According to r²SCAN, Y6Al2SiS14 (space group P3) (remark: signs depend on the cell's orientation) has a linear electrooptic coefficient r33 (ionic term) of -2.20 pm/V, a linear electrooptic coefficient r13 (ionic term) of 1.36 pm/V, a linear electrooptic coefficient r51 (ionic term) of 0.40 pm/V, a linear electrooptic coefficient r11 (ionic term) of -0.25 pm/V, a linear electrooptic coefficient r22 (ionic term) of -0.26 pm/V and a linear electrooptic coefficient r41 (ionic term) of 0.06 pm/V.

According to r²SCAN, HfLaF$_{7}$ (space group P2$_{1}$) (remark: signs depend on the cell's orientation) has a linear electrooptic coefficient r22 (ionic term) of -0.49 pm/V, a linear electrooptic coefficient r32 (ionic term) of -0.31 pm/V, a linear electrooptic coefficient r52 (ionic term) of -0.19 pm/V, a linear electrooptic coefficient r43 (ionic term) of -0.19 pm/V, a linear electrooptic coefficient r61 (ionic term) of -0.10 pm/V and a linear electrooptic coefficient r12 (ionic term) of -0.08 pm/V.

According to r2SCAN and r2SCAN+rVV10, Mg2TeSe (space group R3m) (remark: signs depend on the cell's orientation) has a linear electrooptic coefficient r13 (ionic term) of -0.12 pm/V, a linear electrooptic coefficient r22 (ionic term) of -0.44 pm/V, a linear electrooptic coefficient r51 (ionic term) of -0.30 pm/V and a linear electrooptic coefficient r33 (ionic term) of 1.00 pm/V.

According to r²SCAN, Zn$_{2}$SiS$_{4}$ (space group I-42m) (remark: signs depend on the cell's orientation) has a linear electrooptic coefficient r41 (ionic term) of -0.80 pm/V and a linear electrooptic coefficient r63 (ionic term) of -0.52 pm/V.

At the r²SCAN level, okayamalite (Ca$_{2}$SiB$_{2}$O$_{7}$) (remark: signs depend on the cell's orientation) shows a linear electrooptic coefficient r41 (ionic term) of -0.31 pm/V and a linear electrooptic coefficient r63 (ionic term) of -0.19 pm/V.

According to r2SCAN and r2SCAN+rVV10, BeZnTe$_{2}$ (space group Pna2$_{1}$) (remark: signs depend on the cell's orientation) has a linear electrooptic coefficient r33 (ionic term) of -0.26 pm/V, a linear electrooptic coefficient r23 (ionic term) of -0.18 pm/V, a linear electrooptic coefficient r42 (ionic term) of -0.01 pm/V, a linear electrooptic coefficient r51 (ionic term) of -0.05 pm/V and a linear electrooptic coefficient r13 (ionic term) of 0.01 pm/V.

At the r²SCAN level, Zn$_{3}$MgS$_{4}$ (space group I-42m) (remark: signs depend on the cell's orientation) shows a linear electrooptic coefficient r63 (ionic term) of 0.27 pm/V and a linear electrooptic coefficient r41 (ionic term) of 0.23 pm/V.

At the r²SCAN level, cesium dithionate (Cs$_{2}$S$_{2}$O$_{6}$) (space group P6$_{3}$mc) (remark: signs depend on the cell's orientation) shows a linear electrooptic coefficient r13 (ionic term) of -1.28 pm/V, a linear electrooptic coefficient r51 (ionic term) of -0.29 pm/V and a linear electrooptic coefficient r33 (ionic term) of 0.41 pm/V.

According to r²SCAN, MgSiP2 (space group Pna21) (remark: signs depend on the cell's orientation) has a linear electrooptic coefficient r33 (ionic term) of 0.56 pm/V, a linear electrooptic coefficient r42 (ionic term) of 0.02 pm/V, a linear electrooptic coefficient r23 (ionic term) of -0.16 pm/V, a linear electrooptic coefficient r51 (ionic term) of -0.15 pm/V and a linear electrooptic coefficient r13 (ionic term) of -0.23 pm/V.

At the r²SCAN level, magnesium orthosilicate (Mg$_{2}$SiO$_{4}$) (space group Cmc2$_{1}$) (remark: signs depend on the cell's orientation) shows a linear electrooptic coefficient r23 (ionic term) of 1.77 pm/V, a linear electrooptic coefficient r13 (ionic term) of 1.01 pm/V, a linear electrooptic coefficient r51 (ionic term) of 0.30 pm/V, a linear electrooptic coefficient r42 (ionic term) of 0.22 pm/V and a linear electrooptic coefficient r33 (ionic term) of -0.14 pm/V.

According to r²SCAN, ZnMgS$_{2}$ (space group P-4m2) (remark: signs depend on the cell's orientation) has a linear electrooptic coefficient r13 (ionic term) of 0.15 pm/V and a linear electrooptic coefficient r51 (ionic term) of -0.11 pm/V.

According to r²SCAN, Zn$_{7}$P$_{10}$ (space group Fdd2) (remark: signs depend on the cell's orientation) has a linear electrooptic coefficient r13 (ionic term) of -0.43 pm/V, a linear electrooptic coefficient r51 (ionic term) of 0.49 pm/V, a linear electrooptic coefficient r23 (ionic term) of 0.11 pm/V, a linear electrooptic coefficient r33 (ionic term) of 0.05 pm/V and a linear electrooptic coefficient r42 (ionic term) of -0.18 pm/V.

According to r²SCAN, ScSnTaO₆ (scandium tin tantalum oxide) (space group P4₂nm) (remark: signs depend on the cell's orientation) has a linear electrooptic coefficient r33 (ionic term) of 2.71 pm/V, a linear electrooptic coefficient r13 (ionic term) of 0.16 pm/V and a linear electrooptic coefficient r51 (ionic term) of -0.08 pm/V.

At the r²SCAN level, half-Heusler SnPdZr (remark: signs depend on the cell's orientation) shows a linear electrooptic coefficient r41 (ionic term) of -0.67 pm/V.

According to r²SCAN, AlSiP (space group R3m) (remark: signs depend on the cell's orientation) has a linear electrooptic coefficient r33 (ionic term) of -0.87 pm/V, a linear electrooptic coefficient r13 (ionic term) of 0.11 pm/V, a linear electrooptic coefficient r51 (ionic term) of 0.12 pm/V and a linear electrooptic coefficient r22 (ionic term) of -0.10 pm/V.

At the r2SCAN and r2SCAN+rVV10 level, BaCu2SnSe4 (space group Ama2) (remark: signs depend on the cell's orientation) shows a linear electrooptic coefficient r33 (ionic term) of -0.12 pm/V, a linear electrooptic coefficient r51 (ionic term) of 0.80 pm/V, a linear electrooptic coefficient r23 (ionic term) of 0.82 pm/V, a linear electrooptic coefficient r42 (ionic term) of 0.80 pm/V and a linear electrooptic coefficient r13 (ionic term) of -0.34 pm/V.